| compound | system | functional | remark | result |
|---|---|---|---|---|
| ferroelectric orthorhombic HfO₂ | Lu substituting for Hf, charge 0, spin 1/2, about C1 symmetry, nucleus: Hf with 7 O at 2.03 to 2.24 Å, 2.24 Å from the atom with the most spin | r2SCAN on HSE06 geometries | a lower, rearranged state exists; the defect's images may have set the spin's place; the electron may be partly the host's own | net spin on the atom (in its Voronoi cell) -0.004 electrons |
| a-InGaZnO (In:Ga:Zn = 2:1:3) | O atom (bonded to 1 In, 1 Ga and 2 Zn; to 2 In and 2 Zn without the defect; 3.79 Å from the defect) at an O vacancy (charge +2; the missing O was bonded to 1 In and 3 Zn; nearest metals Zn at 1.9 Å, Zn at 2.1 Å, In at 2.5 Å, Zn at 2.6 Å and Zn at 3.1 Å) | LAK on r2SCAN geometries | such values missed their lab check; a learned potential made the glass | quadrupole coupling C_Q of ¹⁷O -2.19 MHz |